DFT results

1. amorphous SiO2 with 4.1 OH per nm², (1-ethyl-1,4-cyclohexadiene)(ethylbenzene)ruthenium adsorbed on a full inhibitor layer of bis(dimethylamino)dimethylsilane (bound by SiMe2(NMe2)2 + H* → SiC4H12N* + C2H7N; 2.1 per nm²), less one molecule per cell,, 1.45 nm² cell: transition-state theory on optB88-vdW//r²SCAN+rVV10 (remark: not checked against measurements; one patch of a glass that a learned potential made; the reference layer relaxed to a lower form; the slab has a lower form; with estimated vibrations) Arrhenius activation energy of molecular desorption (250 °C) 1.31 eV, log10 of the rate constant of molecular desorption in s⁻¹ (150 °C) 3.5, log10 of the rate constant of molecular desorption in s⁻¹ (250 °C) 6.5, log10 of the rate constant of molecular desorption in s⁻¹ (350 °C) 8.5